Computed values

According to scalar-relativistic r2SCAN, an isolated Se⁰–Cd⁰ atom pair (lowest electronic state found, the interaction energy over the bare nuclei's repulsion) (remark: not checked against measurements) has a V(r)/[Z₁Z₂e²/(4πε₀r)] at a separation of 2.2 Å of -8.18e-05 and a V(r)/[Z₁Z₂e²/(4πε₀r)] at a separation of 2.4 Å of -0.000103.
According to scalar-relativistic r2SCAN, an isolated pair of neutral Ne and W atoms (lowest electronic state found, the interaction energy over the bare nuclei's repulsion) (remark: not checked against measurements; lacks spin-orbit coupling, which matters here) has a V(r)/[Z₁Z₂e²/(4πε₀r)] at a separation of 0.8 Å of 0.0147, a V(r)/[Z₁Z₂e²/(4πε₀r)] at a separation of 0.9 Å of 0.0103, a V(r)/[Z₁Z₂e²/(4πε₀r)] at a separation of 1 Å of 0.00730, a V(r)/[Z₁Z₂e²/(4πε₀r)] at a separation of 1.1 Å of 0.00524, a V(r)/[Z₁Z₂e²/(4πε₀r)] at a separation of 1.2 Å of 0.00379 and a V(r)/[Z₁Z₂e²/(4πε₀r)] at a separation of 1.3 Å of 0.00266.
According to scalar-relativistic r2SCAN, an isolated Si⁰–Pt⁰ atom pair (lowest electronic state found, the interaction energy over the bare nuclei's repulsion) (remark: not checked against measurements; lacks spin-orbit coupling, which matters here) has a V(r)/[Z₁Z₂e²/(4πε₀r)] at a separation of 1.5 Å of 0.000525, a V(r)/[Z₁Z₂e²/(4πε₀r)] at a separation of 1.6 Å of 6.27e-05, a V(r)/[Z₁Z₂e²/(4πε₀r)] at a separation of 1.8 Å of -0.000483 and a V(r)/[Z₁Z₂e²/(4πε₀r)] at a separation of 2 Å of -0.000710.
According to scalar-relativistic r2SCAN, an isolated Na⁰–Nb⁰ atom pair (lowest electronic state found, the interaction energy over the bare nuclei's repulsion) (remark: not checked against measurements) has a V(r)/[Z₁Z₂e²/(4πε₀r)] at a separation of 1.8 Å of 0.00108, a V(r)/[Z₁Z₂e²/(4πε₀r)] at a separation of 2 Å of 0.000547, a V(r)/[Z₁Z₂e²/(4πε₀r)] at a separation of 2.2 Å of 0.000208, a V(r)/[Z₁Z₂e²/(4πε₀r)] at a separation of 2.4 Å of 3.34e-06 and a V(r)/[Z₁Z₂e²/(4πε₀r)] at a separation of 2.6 Å of -0.000147.
At the scalar-relativistic r2SCAN level, an isolated Ge⁰–Sn⁰ atom pair (lowest electronic state found, the interaction energy over the bare nuclei's repulsion) (remark: not checked against measurements) shows a V(r)/[Z₁Z₂e²/(4πε₀r)] at a separation of 0.3 Å of 0.126, a V(r)/[Z₁Z₂e²/(4πε₀r)] at a separation of 0.35 Å of 0.0993, a V(r)/[Z₁Z₂e²/(4πε₀r)] at a separation of 0.4 Å of 0.0801, a V(r)/[Z₁Z₂e²/(4πε₀r)] at a separation of 0.45 Å of 0.0639, a V(r)/[Z₁Z₂e²/(4πε₀r)] at a separation of 0.5 Å of 0.0506 and a V(r)/[Z₁Z₂e²/(4πε₀r)] at a separation of 0.6 Å of 0.0334.
According to scalar-relativistic r2SCAN, an isolated pair of neutral Te and Au atoms (lowest electronic state found, the interaction energy over the bare nuclei's repulsion) (remark: not checked against measurements) has a V(r)/[Z₁Z₂e²/(4πε₀r)] at a separation of 0.9 Å of 0.00814, a V(r)/[Z₁Z₂e²/(4πε₀r)] at a separation of 1 Å of 0.00574, a V(r)/[Z₁Z₂e²/(4πε₀r)] at a separation of 1.1 Å of 0.00403, a V(r)/[Z₁Z₂e²/(4πε₀r)] at a separation of 1.2 Å of 0.00282, a V(r)/[Z₁Z₂e²/(4πε₀r)] at a separation of 1.3 Å of 0.00195 and a V(r)/[Z₁Z₂e²/(4πε₀r)] at a separation of 1.4 Å of 0.00133.
According to scalar-relativistic r2SCAN, an isolated Ta⁰–Ir⁰ atom pair (lowest electronic state found, the interaction energy over the bare nuclei's repulsion) (remark: not checked against measurements) has a V(r)/[Z₁Z₂e²/(4πε₀r)] at a separation of 0.45 Å of 0.0413, a V(r)/[Z₁Z₂e²/(4πε₀r)] at a separation of 0.5 Å of 0.0322, a V(r)/[Z₁Z₂e²/(4πε₀r)] at a separation of 0.6 Å of 0.0195, a V(r)/[Z₁Z₂e²/(4πε₀r)] at a separation of 0.7 Å of 0.0123, a V(r)/[Z₁Z₂e²/(4πε₀r)] at a separation of 0.8 Å of 0.00797 and a V(r)/[Z₁Z₂e²/(4πε₀r)] at a separation of 0.9 Å of 0.00520.
According to scalar-relativistic r2SCAN, an isolated pair of neutral Rh and Hg atoms (lowest electronic state found, the interaction energy over the bare nuclei's repulsion) (remark: not checked against measurements) has a V(r)/[Z₁Z₂e²/(4πε₀r)] at a separation of 1.5 Å of 0.000964, a V(r)/[Z₁Z₂e²/(4πε₀r)] at a separation of 1.6 Å of 0.000663, a V(r)/[Z₁Z₂e²/(4πε₀r)] at a separation of 1.8 Å of 0.000294, a V(r)/[Z₁Z₂e²/(4πε₀r)] at a separation of 2 Å of 0.000112, a V(r)/[Z₁Z₂e²/(4πε₀r)] at a separation of 2.2 Å of 2.07e-05 and a V(r)/[Z₁Z₂e²/(4πε₀r)] at a separation of 2.4 Å of -1.56e-05.
At the scalar-relativistic r2SCAN level, an isolated Ru⁰–Ba⁰ atom pair (lowest electronic state found, the interaction energy over the bare nuclei's repulsion) (remark: not checked against measurements) shows a V(r)/[Z₁Z₂e²/(4πε₀r)] at a separation of 0.8 Å of 0.0150, a V(r)/[Z₁Z₂e²/(4πε₀r)] at a separation of 0.9 Å of 0.0107, a V(r)/[Z₁Z₂e²/(4πε₀r)] at a separation of 1 Å of 0.00744, a V(r)/[Z₁Z₂e²/(4πε₀r)] at a separation of 1.1 Å of 0.00509, a V(r)/[Z₁Z₂e²/(4πε₀r)] at a separation of 1.2 Å of 0.00343 and a V(r)/[Z₁Z₂e²/(4πε₀r)] at a separation of 1.3 Å of 0.00227.
At the scalar-relativistic r2SCAN level, an isolated Co⁰–Mo⁰ atom pair (lowest electronic state found, the interaction energy over the bare nuclei's repulsion) (remark: not checked against measurements) shows a V(r)/[Z₁Z₂e²/(4πε₀r)] at a separation of 0.25 Å of 0.176, a V(r)/[Z₁Z₂e²/(4πε₀r)] at a separation of 0.3 Å of 0.136, a V(r)/[Z₁Z₂e²/(4πε₀r)] at a separation of 0.35 Å of 0.106, a V(r)/[Z₁Z₂e²/(4πε₀r)] at a separation of 0.4 Å of 0.0844, a V(r)/[Z₁Z₂e²/(4πε₀r)] at a separation of 0.45 Å of 0.0677 and a V(r)/[Z₁Z₂e²/(4πε₀r)] at a separation of 0.5 Å of 0.0549.
At the scalar-relativistic r2SCAN level, an isolated pair of neutral Ar and Hf atoms (lowest electronic state found, the interaction energy over the bare nuclei's repulsion) (remark: not checked against measurements) shows a V(r)/[Z₁Z₂e²/(4πε₀r)] at a separation of 0.3 Å of 0.121, a V(r)/[Z₁Z₂e²/(4πε₀r)] at a separation of 0.35 Å of 0.0943, a V(r)/[Z₁Z₂e²/(4πε₀r)] at a separation of 0.4 Å of 0.0745, a V(r)/[Z₁Z₂e²/(4πε₀r)] at a separation of 0.45 Å of 0.0588, a V(r)/[Z₁Z₂e²/(4πε₀r)] at a separation of 0.5 Å of 0.0467 and a V(r)/[Z₁Z₂e²/(4πε₀r)] at a separation of 0.6 Å of 0.0306.
At the scalar-relativistic r2SCAN level, an isolated Fe⁰–Ga⁰ atom pair (lowest electronic state found, the interaction energy over the bare nuclei's repulsion) (remark: not checked against measurements) shows a V(r)/[Z₁Z₂e²/(4πε₀r)] at a separation of 2 Å of -0.000189 and a V(r)/[Z₁Z₂e²/(4πε₀r)] at a separation of 2.2 Å of -0.000340.